Task: estimate the r2SCAN meta-GGA result for La₂Cu₄GaGe₃ [P4̄m2].
Answer: shear modulus 54.6 GPa, Young's modulus 139 GPa, Poisson ratio 0.27, density 7.54 g/cm³, hydrostatic bulk modulus 101 GPa and universal anisotropy index 0.46